{"formula": "triclinic BaSc2Te4O12", "sg": "P-1, #2", "case": "-1.2% strain applied along the [100] axis", "xc": "PET-OMat-S (machine-learned potential)", "volume [Å³ per atom]": 17.6}
{"formula": "orthorhombic TiMo2TaSi4", "sg": "Pmm2, #25", "case": "+2.4% (100) biaxial strain", "xc": "r2SCAN", "density of states within about 0.2 eV of the Fermi level [states/eV per atom]": 0.443, "mean in-plane stress, positive in tension [GPa]": 6.583}
{"formula": "hexagonal ZrFe2Sb", "sg": "P63/mmc, #194", "xc": "HSE06", "remark": "not the ground state", "calculated band gap [eV]": 0.00}
{"formula": "tetragonal Ti4Mo", "sg": "I4/m, #87", "case": "+1.5% strain applied along the [100] axis", "xc": "PBEsol", "calculated band gap [eV]": 0.00}
{"formula": "tetragonal MoWIr4Al2", "sg": "P4/mmm, #123", "xc": "PET-OMat-S (machine-learned potential)", "bulk modulus [GPa]": 266}
{"formula": "tetragonal CoIn3", "sg": "P42/mnm, #136", "case": "+2.25% strain applied along the [110] axis", "xc": "PET-OMat-S (machine-learned potential)", "energy relative to the unstrained cell [meV/atom]": 2.637, "uniaxial stress, positive in tension [GPa]": 1.788}
{"formula": "triclinic C8H14O6S2", "sg": "P-1, #2", "xc": "OFR2", "calculated band gap [eV]": 4.62}
{"formula": "monoclinic Cu2CdSiS3Te", "sg": "Cm, #8", "xc": "PBEsol", "volume [Å³ per atom]": 20.7}
{"formula": "trigonal Ni2PdCuSn4", "sg": "P-3m1, #164", "xc": "PBEsol", "remark": "without LO-TO splitting", "highest zone-center phonon frequency [cm⁻¹]": 250}
{"formula": "tetragonal Mn3Fe3Co2Ni2", "sg": "P4mm, #99", "xc": "SevenNet-l3i5 (machine-learned potential)", "elastic constant C44 [GPa]": 125.2, "Poisson's ratio (Hill average)": 0.310, "longitudinal speed of sound in a polycrystal [km/s]": 6.136, "transverse speed of sound in a polycrystal [km/s]": 3.222, "elastic Debye temperature [K]": 483.1}
{"formula": "trigonal W4IrRhAl6", "sg": "P-3m1, #164", "xc": "PBEsol+DMFT", "largest lasting moment of a d shell in the paramagnet [μB]": 0.034, "largest instantaneous moment of a d shell [μB]": 1.122, "mass enhancement of the quasiparticles": 1.008}
{"formula": "rhombohedral Nb4SO7", "sg": "R3, #146", "xc": "PBEsol", "volume [Å³ per atom]": 11.1}